First-principles data

Q: What does r2SCAN give for NiPt₂ (space group Pnma)?
A: The distance between the nearest nickel and platinum atoms is 2.61 Å.

Task: estimate the r2SCAN+rVV10 result for Nd[B(OH)₄](SO₄)·2H₂O (space group P2₁/m).
Answer: distance between the nearest hydrogen and oxygen atoms 0.97 Å, distance between the nearest boron and oxygen atoms 1.46 Å, distance between the nearest sulfur and oxygen atoms 1.46 Å and distance between the nearest neodymium and oxygen atoms 2.41 Å

Task: estimate the r2SCAN+U+rVV10 result for ZnCo2Cl6 (space group C2/c).
Answer: distance between the nearest zinc and chlorine atoms 2.26 Å and distance between the nearest cobalt and chlorine atoms 2.28 Å

Q: What does r2SCAN give for Cu₁₄AgGa (space group Amm2)?
A: The Cu–Cu nearest-neighbor distance is 2.50 Å, the distance between the nearest copper and gallium atoms is 2.56 Å and the distance between the nearest copper and silver atoms is 2.57 Å.

Task: estimate the r2SCAN result for Ag₃AuSeS (space group I2₁3).
Answer: distance between the nearest gold and sulfur atoms 2.36 Å, distance between the nearest gold and selenium atoms 2.47 Å, distance between the nearest silver and sulfur atoms 2.67 Å and distance between the nearest silver and selenium atoms 2.73 Å

Q: What does r2SCAN give for Sn2GeSi (space group I-42d)?
A: The distance between the nearest tin and silicon atoms is 2.61 Å and the distance between the nearest tin and germanium atoms is 2.65 Å.

Task: estimate the r2SCAN result for RbGd(NH₂)₄ (space group C2/c).
Answer: distance between the nearest nitrogen and hydrogen atoms 1.02 Å, distance between the nearest gadolinium and nitrogen atoms 2.39 Å and distance between the nearest rubidium and nitrogen atoms 3.05 Å

Task: estimate the r2SCAN result for Ir₃Sn₇ (space group Im-3m).
Answer: distance between the nearest iridium and tin atoms 2.76 Å

Task: estimate the r2SCAN result for orthorhombic potassium magnesium chloride.
Answer: distance between the nearest magnesium and chlorine atoms 2.51 Å and distance between the nearest potassium and chlorine atoms 3.14 Å

Q: What does r2SCAN give for Ca₃Au₄Si₂ (space group C2/m)?
A: The distance between the nearest gold and silicon atoms is 2.42 Å, the distance between the nearest calcium and silicon atoms is 3.11 Å and the distance between the nearest calcium and gold atoms is 3.12 Å.

Task: estimate the r2SCAN+rVV10 result for boussingaultite ((NH₄)₂Mg(SO₄)₂·6H₂O).
Answer: distance between the nearest hydrogen and oxygen atoms 0.98 Å, distance between the nearest nitrogen and hydrogen atoms 1.03 Å, distance between the nearest sulfur and oxygen atoms 1.48 Å and distance between the nearest magnesium and oxygen atoms 2.04 Å

Task: estimate the r2SCAN+rVV10 result for RbAgPbCl4 (space group P21/m).
Answer: distance between the nearest silver and chlorine atoms 2.42 Å, distance between the nearest lead and chlorine atoms 2.83 Å and distance between the nearest rubidium and chlorine atoms 3.18 Å

Task: estimate the r2SCAN result for PdAu5Zn4 (space group P4/mmm).
Answer: distance between the nearest gold and zinc atoms 2.66 Å and distance between the nearest palladium and gold atoms 2.80 Å

Q: What does r2SCAN+rVV10 give for RbCaPu₂Cl₈ (space group P2/m)?
A: The distance between the nearest calcium and chlorine atoms is 2.70 Å, the distance between the nearest plutonium and chlorine atoms is 2.76 Å and the distance between the nearest rubidium and chlorine atoms is 3.13 Å.

Task: estimate the r2SCAN result for CrUOSe₂ (space group C2/m).
Answer: distance between the nearest chromium and oxygen atoms 2.02 Å, distance between the nearest uranium and oxygen atoms 2.36 Å and distance between the nearest chromium and selenium atoms 2.54 Å

Task: estimate the r2SCAN result for Mg₂Zr₄Ti (space group Cmmm).
Answer: distance between the nearest zirconium and titanium atoms 3.06 Å, Mg–Mg nearest-neighbor distance 3.10 Å and Zr–Zr nearest-neighbor distance 3.10 Å

Task: estimate the r2SCAN result for Fr2AgF4 (space group Cmce).
Answer: distance between the nearest silver and fluorine atoms 2.11 Å and distance between the nearest francium and fluorine atoms 3.09 Å

Task: estimate the r2SCAN result for Pt₃Cu (space group R-3m).
Answer: distance between the nearest platinum and copper atoms 2.62 Å and Pt–Pt nearest-neighbor distance 2.74 Å

Q: What does r2SCAN give for yttrium oxysulfide (space group Immm)?
A: The distance between the nearest yttrium and oxygen atoms is 2.24 Å and the distance between the nearest yttrium and sulfur atoms is 2.77 Å.

Q: What does r2SCAN give for NaCuHfTeSe₂ (space group Cmcm)?
A: The distance between the nearest copper and selenium atoms is 2.40 Å, the distance between the nearest copper and tellurium atoms is 2.58 Å, the distance between the nearest hafnium and selenium atoms is 2.69 Å and the distance between the nearest sodium and selenium atoms is 3.07 Å.

Task: estimate the r2SCAN result for HfNbAs2Te2 (space group Imm2).
Answer: As–As nearest-neighbor distance 2.65 Å, distance between the nearest niobium and arsenic atoms 2.72 Å, distance between the nearest hafnium and arsenic atoms 2.80 Å, distance between the nearest niobium and tellurium atoms 2.90 Å and distance between the nearest hafnium and tellurium atoms 2.93 Å

Task: estimate the r2SCAN+rVV10 result for Cs₂Mg₃I₈ (space group C2/m).
Answer: distance between the nearest magnesium and iodine atoms 2.89 Å and distance between the nearest cesium and iodine atoms 3.73 Å

Q: What does r2SCAN+rVV10 give for SrGa₂I₄ (space group C2/m)?
A: The distance between the nearest gallium and iodine atoms is 3.11 Å and the distance between the nearest strontium and iodine atoms is 3.27 Å.

Q: What does r2SCAN give for La₄Mg (space group I4/m)?
A: The La–La nearest-neighbor distance is 3.51 Å and the distance between the nearest lanthanum and magnesium atoms is 3.56 Å.

Task: estimate the r2SCAN+rVV10 result for La₆GeSb₂Te₃ (space group C2/m).
Answer: distance between the nearest lanthanum and germanium atoms 3.06 Å, distance between the nearest lanthanum and antimony atoms 3.20 Å and distance between the nearest lanthanum and tellurium atoms 3.25 Å

Task: estimate the r2SCAN result for RhCu5Zn2 (space group Pbam).
Answer: Cu–Cu nearest-neighbor distance 2.54 Å and distance between the nearest rhodium and zinc atoms 2.55 Å

Task: estimate the r2SCAN result for MgRuGa (space group Amm2).
Answer: distance between the nearest ruthenium and gallium atoms 2.60 Å, distance between the nearest magnesium and gallium atoms 2.66 Å and distance between the nearest magnesium and ruthenium atoms 2.66 Å

Q: What does r2SCAN+rVV10 give for Cs₃TaSe₄ (space group Pnma)?
A: The distance between the nearest tantalum and selenium atoms is 2.39 Å and the distance between the nearest cesium and selenium atoms is 3.53 Å.

Q: What does r2SCAN give for SrCu₅As₂ (space group Immm)?
A: The distance between the nearest copper and arsenic atoms is 2.35 Å, the Cu–Cu nearest-neighbor distance is 2.39 Å and the distance between the nearest strontium and arsenic atoms is 3.09 Å.

Q: What does r2SCAN give for La2Cu3Sn6 (space group Cmcm)?
A: The distance between the nearest copper and tin atoms is 2.60 Å, the distance between the nearest lanthanum and copper atoms is 3.25 Å and the distance between the nearest lanthanum and tin atoms is 3.32 Å.

Task: estimate the r2SCAN+rVV10 result for Cs₃Na₂InI₆ (space group C2/m).
Answer: distance between the nearest sodium and iodine atoms 3.23 Å, distance between the nearest indium and iodine atoms 3.45 Å and distance between the nearest cesium and iodine atoms 3.72 Å

Task: estimate the r2SCAN result for KTlCrO4 (space group Cmcm).
Answer: distance between the nearest chromium and oxygen atoms 1.64 Å, distance between the nearest potassium and oxygen atoms 2.74 Å and distance between the nearest thallium and oxygen atoms 2.74 Å